crystal  functional  remark  E$_c$ − E$_F$ at the interface [eV]  E$_F$ − E$_v$ at the interface [eV]
1L-SnSe in contact with Os(0001)  r2SCAN+rVV10 with HSE06 band edges  the sheet didn't stay whole; this method failed a lab check: a barrier's change between two contacts, against spectra  0.646  0.899
rhombohedral NiS(02$\bar{2}$1)/cubic InP(110)  r2SCAN+rVV10 with HSE06 band edges  this method failed a lab check: a barrier's change between two metals on one substrate  0.612  0.770
TiAl contact to ZnSe(110)  r2SCAN with HSE06 band edges  this method failed a lab check: a barrier's change between two contacts on one III–V crystal; this method failed a lab check: a barrier's change between two nitrides or other such compounds on Si or Ge  0.672  1.62
hexagonal LaCu$_2$(10$\bar{1}$1)/rock-salt KF(100)  r2SCAN+rVV10 with HSE06 band edges  this method failed a lab check: a barrier's change between two metals on one substrate  1.04  7.36
P42/mnm MoO2(101) on P63/mmc InGaO3(0001)  r2SCAN+rVV10 with HSE06 band edges  this method failed a lab check: a barrier's change between two metals on one substrate  -0.470  3.77
monolayer ZrS3 on Mo(111)  r2SCAN+rVV10 with HSE06 band edges  the sheet didn't stay whole; this method failed a lab check: a barrier's change between two contacts, against spectra  0.0552  1.97
Ru contact to AlGaAs$_2$(001)  r2SCAN with HSE06 band edges  this method failed a lab check: a barrier's change between two contacts on one III–V crystal; this method failed a lab check: a barrier's change between two nitrides or other such compounds on Si or Ge  1.01  0.732
TiSi$_2$(001) (Fddd)/orthorhombic Sb$_2$Se$_3$(100)  r2SCAN+rVV10 with HSE06 band edges  this method failed a lab check: a barrier's change between two metals on one substrate  0.595  0.746